r2SCAN run on Sn₂MgY [I-42m, #121], (100) face finished: specific surface energy = 0.79 J/m²
r2SCAN run on ZnAg₂Pd₂ [I4/mmm, #139] finished: density ρ = 10.60 g cm⁻³, decomposition energy ΔE_d (compound minus competing phases) = -7 meV per atom, cohesive energy per atom = 3.39 eV per atom, density of states at the Fermi level = 0.24 per eV per atom
HSE06+D3 run on BiSiSe3 [P-31m] finished: average volume per atom = 25.8 Å³ per atom
PBEsol run on V3Si2 [P4/mbm], (211) surface finished: specific surface energy = 2.26 J/m²
r2SCAN run on Ca₃CTe [Pm-3m, #221] finished: total magnetic moment per atom = 0.00 μ_B/atom
r2SCAN run on InGeSe₃ [P-31m, #162] finished: E_form = -0.52 eV per atom
r2SCAN run on Ag2CdSnTeSe3 [Cm], temperature: 300, doping: 20 finished: n-type PF_best/PF_worst at room temperature and the optimal doping for the best axis = 1.0, complexity factor N_v*K* at a hole doping level of 10²⁰ cm⁻³ and T = 300 K = 1.9, peak σS² along the most favourable axis relative to σS² along the least favourable axis at equal p-type doping (300 K) = 12.7, dual-sign Seebeck coefficient at room temperature = -25 uV/K
r2SCAN run on Li2Ga3SbO8 [R-3m] finished: modulus of rigidity = 78 GPa, Young's modulus = 196 GPa
r2SCAN run on CdAg₄Ge₂S₇ [Cc, #9] finished: bulk modulus B = 53 GPa
the study of a defect in HSE06 (with r²SCAN's lattice and size correction) run on Zr₃Er₄O₁₂ [P-1, #2], antisite Er on the Zr sublattice (remark: 4f levels left out) finished: donor ionisation energy E_C − E_D calculated with HSE06 = 4.86 eV, HSE06 defect acceptor level above the VBM = 1.02 eV, HSE06-calculated depth ΔE of the deepest defect level from the closer of E_c and E_v = 1.02 eV
B3LYP run on BiAl₂₇P₂₆ [F-43m, #216] finished: E_form = -0.91 eV per atom
r2SCAN run on Al₄Hf₃C₆ [R-3m, #166] finished: lowest energy change on exchanging the positions of two dissimilar atoms = 2.89 eV